{"compound": "BiSb₅Se₃Te₆", "system": "free-standing 2D crystal", "method": "DFT (PBEsol)", "valence band maximum below the vacuum level [eV]": 5.01}
{"compound": "orthorhombic CFe₂Te", "space_group": "No. 26", "method": "SCAN", "remark": "doubtful: it includes the strain energy of another functional's geometry", "ΔHf [eV/atom]": 0.63}
{"compound": "hcp Ni", "space_group": "P63/mmc", "system": "+1.6% uniaxial strain along [1-100], other dimensions held", "measured": "unstrained Ni (fcc, Fm-3m): saturation moment per atom = 0.6 μB", "method": "DFT (LDA)", "net magnetic moment μ [μB per atom]": 0.65}
{"compound": "PbSnBi2", "space_group": "R3m", "system": "at 4 GPa", "method": "DFT (LDA)", "remark": "doubtful", "lattice parameter c [Å]": 23.50}
{"compound": "tetragonal Si₂W", "space_group": "No. 139", "measured": "bulk modulus = 222 GPa", "method": "DFT (PBE)", "K0 [GPa]": 219}
{"compound": "rhombohedral Na₂NbO₆Ta", "space_group": "No. 146", "method": "SevenNet-0 (machine-learned potential)", "C44 [GPa]": 40.45, "Poisson's ratio νH in the Hill approximation": 0.299, "vL (polycrystal) [km s⁻¹]": 5.677, "aggregate shear-wave velocity VS [km s⁻¹]": 3.038, "elastic Debye temperature θD [K]": 436.5}
{"compound": "cubic CuZr", "space_group": "No. 221", "method": "DFT (PBE)", "ΔHf [eV/atom]": -0.11}
{"compound": "hexagonal AlCo₂Cu", "space_group": "No. 187", "method": "MS2", "net magnetic moment μ [μB per atom]": 0.71}
{"compound": "monoclinic BiSSb₃Se₂Te₃", "space_group": "No. 8", "system": "under +3.6% shear between [010] and [100]", "method": "MACE-MPA-0+D3(BJ) (machine-learned potential)", "strain energy Es [meV atom⁻¹]": 2.409, "σ_shear [GPa]": 0.713}
{"compound": "rhombohedral Al₄InSb₅", "space_group": "No. 160", "method": "AM05", "theoretical direct gap Eg,dir [eV]": 0.859}
{"compound": "monoclinic GeSn", "space_group": "No. 13", "method": "PBEsol+SOC", "remark": "doubtful", "average electron speed at the Fermi level [10⁵ m/s]": 9.742}
{"compound": "rhombohedral CsCuF₂", "space_group": "No. 166", "method": "r2SCAN+D3(BJ)", "remark": "doubtful", "mh* (harmonic average over directions) [m_e]": 5.491}